compound	space group	method	result
silver copper fluoride (Ag5CuF8)	Cm, no. 8	r2SCAN+U	maximum integrated spin magnetization within an atomic sphere 0.77 Bohr magnetons
lanthanum bismuth oxide (La3BiO3)	C2/m, no. 12	GW (G0W0 from r2SCAN)	Z factor at the valence band edge 0.76; quasiparticle renormalization factor Z at the CBM 0.76
bismuth zinc fluoride (Bi2ZnF8)	C2/m, no. 12	HSE06 hybrid DFT	theoretical band gap 6.06 eV
intermetallic LaIrAl11	C2/m, no. 12	r2SCAN meta-GGA	La 5d orbital occupancy per atom 2.5; lanthanum 5d band centre (filled states only, Fermi level at zero) -2.77 eV; La 4f orbital occupancy per atom 0.2; lanthanum 4f band centre (filled states only, Fermi level at zero) -1.28 eV; Ir 5d orbital occupancy per atom 8.2; iridium 5d band centre (filled states only, Fermi level at zero) -3.85 eV
intermetallic Y3Ni2Sn3	Cmcm, no. 63	r2SCAN meta-GGA	ε″ (interband, 0.5 eV) 40; ε″ (interband, 0.75 eV) 38; ε″ (interband, 1 eV) 28; ε″ (interband, 1.25 eV) 23; ε″ (interband, 1.5 eV) 19; ε″ (interband, 2 eV) 16
intermetallic Au4Zn3	I4/mmm, no. 139	r2SCAN meta-GGA	CIELAB lightness L* 91; CIELAB a* -1; b* value 9; CIELAB chroma C* 9
SrCuSn4	P21/m	r2SCAN meta-GGA	absolute value of the nuclear quadrupole coupling constant of copper 2.51 MHz; highest zero-field quadrupole resonance frequency of the Cu nuclei 1.41 MHz
Rh	-	r2SCAN meta-GGA	partial DOS of Rh 4d states at EF per eV and Rh atom 1.19
TaFe4Ag	F-43m	r2SCAN meta-GGA	Bader partial charge averaged over Ta sites 1.06 e; Bader partial charge averaged over Fe sites -0.16 e; Bader partial charge averaged over Ag sites -0.43 e
AsBeCsO4	Pna21, no. 33	r2SCAN meta-GGA	shear modulus μ 31.1 GPa; modulus of elasticity 78.7 GPa; Poisson's ratio σ 0.27; volumetric mass density 4.34 g cm⁻³; bulk modulus 54.9 GPa; universal elastic anisotropy (AU) 0.88
intermetallic Zr6Mn7	C2/m, no. 12	r2SCAN meta-GGA	Zr 4d orbital occupancy per atom 3.2; zirconium 4d band centre (filled states only, Fermi level at zero) -1.48 eV; Mn 3d orbital occupancy per atom 5.6; manganese 3d band centre (filled states only, Fermi level at zero) -2.77 eV
Os3Sn7	Im-3m	r2SCAN meta-GGA	Os 5d orbital occupancy per atom 7.3; osmium 5d band centre (filled states only, Fermi level at zero) -2.11 eV; Sn 5s orbital occupancy per atom 1.4; tin 5s band centre (filled states only, Fermi level at zero) -7.20 eV; Sn 5p orbital occupancy per atom 2.5; tin 5p band centre (filled states only, Fermi level at zero) -3.38 eV
intermetallic Hf2FeAl3	R-3m, no. 166	r2SCAN meta-GGA	ε″ (interband, 3 eV) 13; ε″ (interband, 5 eV) 9.7
intermetallic La4Rh2Pd5	P2/m, no. 10	r2SCAN meta-GGA	La 5d orbital occupancy per atom 2.0; lanthanum 5d band centre (filled states only, Fermi level at zero) -2.61 eV; La 4f orbital occupancy per atom 0.2; lanthanum 4f band centre (filled states only, Fermi level at zero) -2.18 eV; Rh 4d orbital occupancy per atom 8.4; rhodium 4d band centre (filled states only, Fermi level at zero) -2.19 eV
CoRuP	Pnma	r2SCAN meta-GGA	C44 116 GPa; C55 92.2 GPa; C66 135 GPa
BaCuO6Si2	I41/acd, no. 142	r2SCAN+U	Bader partial charge averaged over Ba sites 1.70 e; Bader partial charge averaged over Cu sites 1.19 e; Bader partial charge averaged over Si sites 3.32 e; Bader partial charge averaged over O sites -1.59 e